Within r²SCAN, tungsten diarsenide in C2/m, no. 12 is found to have a shortest interatomic distance involving W of 2.584 Å.